{"formula": "Ga dangling bond (backed by two As and one O) with Si in place of the Ga near the interface of Al2O3 on cation-terminated In0.5Ga0.5As(001)", "case": "0.3 Å into the In0.5Ga0.5As from interface 2, the lower cation-terminated (001) face of In0.5Ga0.5As against Al2O3", "xc": "r²SCAN", "remark": "one site in one model; one charge is only metastable; the same calculation in HSE06 missed its lab check", "transition level above valence band of In0.5Ga0.5As (+1/0) [eV]": 0.48, "transition level above valence band of In0.5Ga0.5As (0/-1) [eV]": 1.13}